Computed values

| crystal | symmetry | theory | shear modulus [GPa] | Young's modulus [GPa] | experiment |
|---|---|---|---|---|---|
| Y₂Be₂SiO₇ | P2₁ | DFT (r2SCAN) | 92 | 232 | - |
| Hf₁₆Ti₆IrAsO₄₈ | Cmmm | DFT (r2SCAN) | 107 | 278 | - |
| CuMg₄O₅ | Pnnm | r2SCAN+U | 113 | 275 | - |
| IrAg₂₇Al₄ | Pm3̄m | DFT (r2SCAN) | 32 | 87 | - |
| Zr₇N₈ | Fmm2 | DFT (LDA) | 146 | 364 | - |
| Y₂Zr₆N₉ | P3̄1m | DFT (r2SCAN) | 139 | 341 | - |
| SrO | P6₃/mmc | DFT (r2SCAN) | 50 | 126 | SrO (cubic, Fm-3m): shear modulus = 59 GPa (polycrystal, 293 K), Young's modulus = 143 GPa (polycrystal, 293 K, isotropic average from single-crystal data) |
| ordered In₀.₅Al₀.₅N | P1 | r2SCAN+rVV10 | 86 | 221 | - |
| Ta2FeNiGe2 | P21/m | DFT (r2SCAN) | 89 | 232 | - |
| Ni₃CdB₂ | C2/m | DFT (r2SCAN) | 71 | 188 | - |
| MnV₃O₇ | Pnma | r2SCAN+U | 39 | 102 | - |
| ScTaC2 | I41/amd | DFT (r2SCAN) | 193 | 460 | - |
| Ni₆Ge₃Sb | Amm2 | DFT (r2SCAN) | 65 | 171 | - |
| Ca₅La₅Ge₆ | Amm2 | DFT (r2SCAN) | 30 | 74 | - |
| Hf2Zr6C7 | Fm-3m | DFT (r2SCAN) | 158 | 380 | - |
| V₃Mn₅Si₁₆ | C2/m | DFT (r2SCAN) | 151 | 361 | - |
| Sr₃Cl₂F₄ | I4/mmm | r2SCAN+rVV10 | 33 | 84 | - |
| TiV₂MoO₁₀ | P4 | r2SCAN+U | 40 | 88 | - |
| Sc₆Pd₇Al₁₆ | Fm3̄m | DFT (r2SCAN) | 69 | 175 | - |
| Rb₂La₂S₃ | R3̄m | r2SCAN+rVV10 | 6 | 18 | - |
| AgMg₃Pd(PO₄)₃ | Imma | r2SCAN+rVV10 | 63 | 160 | - |
| Re₃MnIr₄ | Pmm2 | DFT (r2SCAN) | 202 | 507 | - |
| IrPd₆Au₂Zn₉ | Cmmm | DFT (r2SCAN) | 33 | 93 | - |
| Mg3Ga4Al2Te12 | C2 | DFT (r2SCAN) | 17 | 42 | - |
| FeAl₁₂Mo₁₁O₃₆ | Cm | r2SCAN+U | 62 | 162 | - |
| HfTa2B2C2 | P-6m2 | DFT (r2SCAN) | 230 | 550 | - |
| Ti₃Cu₂C₂ | R3̄m | DFT (r2SCAN) | 95 | 239 | - |
| Zn₈GaGe₇N₁₆ | P1 | DFT (r2SCAN) | 91 | 234 | - |
| CaNiGa₃ | I4mm | DFT (r2SCAN) | 34 | 90 | - |
| FeAlN | P4/nmm | DFT (r2SCAN) | 107 | 272 | - |
| Ga₆ThTe₈ | P3̄m1 | r2SCAN+D4 | 14 | 34 | - |
| PdTe₃ | P3̄m1 | DFT (r2SCAN) | 17 | 45 | - |